Computed values

| crystal | space group | system | theory | remark | result |
|---|---|---|---|---|---|
| Ru(acac)2(CO)2 adsorbed on Ru(0001) precovered with 12.6 Si per nm² | - | 1.59 nm² cell, acac: acetylacetonate | r2SCAN+rVV10//rev-vdW-DF2 | the same calculation in rev-vdW-DF2 missed its lab check on clean surfaces; the surface itself rearranges; an adsorbed state may be short-lived; the layer has a lower arrangement that the search missed; the search may have missed a lower arrangement of the layer | binding energy to the surface (negative if bound) -0.83 eV |
| underdense amorphous InGaZnO4 of density 4.75 g/cm³ | - | In atom (bonded to 6 O at 2.09 to 2.42 Å), defect-free, melt-quenched sample 2 | HSE06 on r2SCAN geometries | such values missed their lab check, which had only other elements; a learned potential made the glass | nuclear quadrupole interaction constant C_Q(¹¹⁵In) -298 MHz |
| interstitial H near the interface of SiO2 on Si(001) under 1.5% biaxial tension | - | distance to interface 1 = 0.4 Å, in a-SiO2, CN(Si) = 1 at q = +1, CN(H) = 1 at q = -1 | TASK | one site in one model; includes a wider rearrangement of the stack; the defect moves or rebonds away from this site; not converged with the cell's size; its depth differs with its charge; the same calculation in HSE06 missed its lab check | energy of the +1/-1 charge transition level above the valence-band maximum of silicon 0.45 eV |
| cluster of 3 In atoms on Si(111) terminated by a single H on each top Si atom | - | lowest-energy flat-lying configuration | r2SCAN+rVV10 | - | shortest In-In internuclear distance in the cluster 3.04 Å; closest contact with a surface H atom 2.08 Å; net Bader charge of the cluster 0.55 e; cluster-projected net spin moment, Hirshfeld scheme 0.5 μ_B; adhesion energy of the cluster to the support, without cluster relaxation energy (positive = attractive) 0.91 eV |
| HfO2 | Pca21 | In on Hf's site, in its lowest form at each charge | hybrid DFT (HSE06) | not checked against measurements | lowest eigenvalue of the elastic dipole tensor in charge state -1, with the Fermi level at the VBM (positive for lattice expansion) 3.0 eV; elastic dipole P_mid (intermediate eigenvalue, positive for outward expansion of the crystal), charge -1, E_F = VBM 6.5 eV; highest principal component of the elastic dipole tensor, P_max (charge state -1, Fermi level at the valence band maximum, positive for expansion of the host) 6.7 eV |
| V_O near the SiO2/4H-SiC interface, polar (0001) and (000-1) faces | - | 5.0 Å into the amorphous SiO2 from interface 1, the Si face (0001) of 4H-SiC against SiO2, site bonded to 2 Si | TASK | one site in one model; one charge is only metastable; the same calculation in HSE06 missed its lab check | thermodynamic transition level ε(+2/+1) relative to the 4H-SiC valence band maximum -0.63 eV; thermodynamic transition level ε(+2/0) relative to the 4H-SiC valence band maximum -0.85 eV; thermodynamic transition level ε(+1/0) relative to the 4H-SiC valence band maximum -1.08 eV |
| amorphous phase of In-Ga-Zn-O with 2:1:1 cation stoichiometry | - | Ga atom (bonded to 4 O; 2.57 Å from the defect) at an O vacancy (charge +2; the missing O was bonded to 2 In and 2 Ga; nearest metals In at 2.2 Å, In at 2.5 Å, Ga at 2.5 Å, Ga at 2.6 Å and In at 3.0 Å) | DFT (r2SCAN) | such values missed their lab check; a learned potential made the glass; includes a lasting rearrangement of the glass | ⁷¹Ga QCC (C_Q) 22.9 MHz; EFG tensor asymmetry 0.83 |
| BN | F-43m | Co migration by the interstitial mechanism, path: the lowest for long-range travel, charge 0 | DFT-PBEsol | a rival form or path lies close; not checked against measurements | lowest principal value of the migration dipole tensor, P_saddle − ⟨P_ground⟩ with the ground state averaged over its orientations (positive when it dilates the lattice) -17.0 eV; second-largest eigenvalue of the migration dipole tensor P_sad − ⟨P_gs⟩, ground state averaged over its orientations, positive sign for dilation -4.8 eV; highest principal value of the activation elastic dipole tensor (saddle point minus orientation-averaged ground state, positive for expansion) 15.6 eV |
| erbium-doped HfO2, monoclinic P21/c polymorph, 6.25% cation-site substitution, 1.56% of O sites vacant as compensation | - | fully relaxed Hf30Er2O63 supercell, one special quasi-random structure | r2SCAN+rVV10 | - | average dynamical charge of Er, Born (transverse) 3.85 e; average dynamical charge of Hf, Born (transverse) 5.10 e; average dynamical charge of O, Born (transverse) -2.55 e |
| α-cristobalite SiO2(101) with 4.9 single silanols per nm² | - | reaction O-Sn(NMe2)3* + H → O-Sn(NMe2)2* + HNMe2 (ligand's removal by a hydrogen atom; following O-H* + Sn(NMe2)4 → O-Sn(NMe2)3* + HNMe2; the grafted Sn is bonded to one O of the surface), 1.63 nm² cell | transition-state theory on r2SCAN+rVV10 | not checked against measurements; a barrierless path may exist; a lower path may exist; the surface has already gained unpaired spins | log10 of the rate constant in s⁻¹ from the adsorbed state at 100 °C 1.5; log10 of the rate constant in s⁻¹ from the adsorbed state at 200 °C 3.9; log10 of the rate constant in s⁻¹ from the adsorbed state at 300 °C 5.6; log10 of the rate constant in s⁻¹ from the adsorbed state at 400 °C 6.7 |
| MoCl(CO)2 + Cl⁺ + 2e⁻ channel in the electron ionization of gas-phase MoCl2(CO)2 | - | - | r2SCAN-D4//ωB97X-D3(BJ) | not checked against measurements; a ground state's spin is unsure | 0 K thermochemical threshold energy 17.23 eV |
| isolated neutral Se–Sr diatomic system | - | energy: CM frame, scattering: classical, potential: repulsive part, state: lowest found | scalar-relativistic r2SCAN | not checked against measurements | transport cross-section σ_tr at E = 100 eV 4.74 Å²; transport cross-section σ_tr at E = 300 eV 2.84 Å²; transport cross-section σ_tr at E = 1000 eV 1.49 Å²; transport cross-section σ_tr at E = 3000 eV 0.784 Å² |